Crystal, Space group, System, Method, Remark, "E − E(Cmm2 order, 58% unlike pairs) [meV/atom]"
Zn4Sn4Te3Se5, Cmm2, Cmm2 order with 42% unlike pairs, r2SCAN+rVV10, doubtful: a label or description may not fit the structure that was computed, 0.545